r2SCAN+rVV10 run on AuAl7 in Fm-3m (remark: doubtful) finished: density of states N(E) averaged over approximately E_F ± 0.4 eV = 0.334 states/eV per atom
HSE run on rhombohedral La2NiTiO6 in No. 148, (11-20) slab, 11.1 Å thick film (remark: not the ground state) finished: E_surf = 1.0 J m-2
GGA-PBEsol run on monoclinic In2Ga2N3As in No. 8 finished: B_0 = 108 GPa
PET-OMat-S (machine-learned potential) run on orthorhombic PdAuAl2 in No. 31 finished: mean atomic volume = 17 A^3/atom